{"formula": "magnesium cadmium zinc oxide MgCdZnO₃", "sg": "Cm, monoclinic", "case": "Ni_{Zn} center, substituted fraction x = 1/6", "xc": "GGA-PBEsol", "a [Å]": 11.08, "cell parameter along the b axis [Å]": 3.350, "c [Å]": 4.669, "average bond length at the dopant site (4 nearest neighbors) [Å]": 1.946, "relative change in volume per atom [%]": -0.261}